## InLaMgO6Si [I-4]
r2SCAN results
remark: doubtful: the cell and its end members may not have kept one structure
MgLa2SiO6–MgIn2SiO6 mixing energy (I4/m endmembers as reference): 12.38 meV/atom